compound; symmetry; system; functional; cell volume per atom [A^3/atom]
ordered PtGe0.25Si0.75; Pm; +2.4% biaxial strain in the (100) plane; PBE; 16